Calculated properties

r²SCAN+rVV10 gives CsKCd2Sb2 in P-3m1 an average electron effective mass of 0.06 mₑ.
r²SCAN+rVV10 predicts that Br₆RuSe₂ in C2/m, no. 12 has an average electron effective mass of 1.20 mₑ.
r²SCAN+U+rVV10 predicts that Fr4CoO4 in C2/m has an average electron effective mass of 45.00 mₑ.
r²SCAN+rVV10 gives C₁₅H₁₃FO₃S in P1̄, no. 2 an average electron effective mass of 4.40 mₑ.
r²SCAN+rVV10 predicts that C₁₃H₁₅NO₅S in P1̄, no. 2 has an average electron effective mass of 2.60 mₑ.
r2SCAN meta-GGA predicts that AlIn₂O₆Sc in R3, no. 146 has an average electron effective mass of 0.36 mₑ.
r2SCAN meta-GGA gives CuLuPbS₃ in Cmcm, no. 63 an average electron effective mass of 0.59 mₑ.
r²SCAN+rVV10 predicts that Lu₂Se₄Zn in Fd3̄m, no. 227 has an average electron effective mass of 0.21 mₑ.
r2SCAN meta-GGA gives Ba₄HfO₁₂Ru₃ in R3̄m, no. 166 an average electron effective mass of 4.50 mₑ.
r2SCAN meta-GGA predicts that Ba₄GaO₈Sb in Cmmm, no. 65 has an average electron effective mass of 0.45 mₑ.
r2SCAN meta-GGA gives B₁₂BrCs₃H₁₂ in R3̄m, no. 166 an average electron effective mass of 0.42 mₑ.
r2SCAN meta-GGA predicts that NaO₅SnV in C2/c, no. 15 has an average electron effective mass of 1.20 mₑ.
r2SCAN meta-GGA predicts that Na₃O₈PtY₃ in R3̄m, no. 166 has an average electron effective mass of 0.91 mₑ.
r2SCAN meta-GGA predicts that InLiO₄Pb in Imma, no. 74 has an average electron effective mass of 0.35 mₑ.
r²SCAN+rVV10 gives CdNa₂Se₂ in P3m1, no. 156 an average electron effective mass of 0.15 mₑ.
r²SCAN+rVV10 gives KHgI₃·H₂O in Pna2₁, no. 33 an average electron effective mass of 0.34 mₑ.